compound	space group	case	functional	remark	defect–defect interaction energy (negative if attractive) [eV]
Hg6Zn3TeS5Se3	P1, triclinic	middle pair	Stillinger-Weber (force field)	-	0.021
LaMo11Ir4	Immm, orthorhombic	short dopant–dopant distance	MACE-MPA-0 (machine-learned potential)	doubtful: the cell's symmetry or starting geometry may have kept it from a lower structure	-0.596
Rh4LiSn7	C2/m, monoclinic	short dopant–dopant distance	BLYP	doubtful: it includes the strain energy of another functional's geometry	0.148
NaMg7C12	P1, triclinic	middle pair	PBEsol	-	0.013
B24C5As	Cm, monoclinic	two solute atoms far from each other	HSE06	doubtful: it includes the strain energy of another functional's geometry	-0.532
Pb4O7Br	P1	middle pair	r²SCAN	doubtful	-0.048
K4Y2Sb2Se7I	P1	middle pair	r²SCAN	doubtful	-0.606
Mg6FePd5In2	C2/m, monoclinic	middle pair	SOGGA	doubtful: it includes the strain energy of another functional's geometry	0.022
Ge7SbSi16	Pm, monoclinic	middle pair	r²SCAN	-	0.150
YSc6Se7S	P-4m2, tetragonal	middle pair	PET-OMat-S (machine-learned potential)	-	0.131
Ca3Mg3Pd5AuGa6	P31m, trigonal	two solute atoms far from each other	HSE06	doubtful: it includes the strain energy of another functional's geometry	-0.009
Bi8Se5Cl	R-3m	far pair	HSE06+D3(BJ)	doubtful: it includes the strain energy of another functional's geometry	0.204
PdW15	Cmmm, orthorhombic	middle pair	GFN1-xTB (tight binding)	doubtful: it includes the strain energy of another functional's geometry	0.206
Ta4BiS7	C2/m, monoclinic	short dopant–dopant distance	TM	doubtful: it includes the strain energy of another functional's geometry	-0.065
Mg6W3O14N	P1, triclinic	two solute atoms far from each other	r²SCAN	doubtful: the reference from which the result counts may be unsound	0.373
Hf2Pt8AlNi5	Cm, monoclinic	middle pair	PET-OMat-S (machine-learned potential)	doubtful: the cells may differ in a second way, such as a distortion that only some of them made, so their differences needn't come from the stated change	1.282
Ga6Al3As5TeSb3	P3	far pair	r²SCAN	-	0.013
Ga15Al9Se12P2S10	Cm	close pair	PBEsol+D3(BJ)	doubtful: it includes the strain energy of another functional's geometry	-1.024
Mg7PTe8	Fmm2, orthorhombic	short dopant–dopant distance	r²SCAN	-	-0.965
Hg7BiO8	Cm, monoclinic	two solute atoms far from each other	HSE06+D3(BJ)	doubtful: it includes the strain energy of another functional's geometry	-1.913
Sr2TaNb4CO8	Imma, orthorhombic	short dopant–dopant distance	HISS	doubtful: it includes the strain energy of another functional's geometry	2.148
Ta8Nb2C7S	C2/m, monoclinic	middle pair	PET-OMat-S (machine-learned potential)	-	0.029
Be2Cd5GaSe8	P1, triclinic	short dopant–dopant distance	PBEsol	doubtful	-0.533
MgCd7Se4Te4	P3m1, trigonal	two solute atoms far from each other	SCAN+rVV10	doubtful: it includes the strain energy of another functional's geometry	-0.263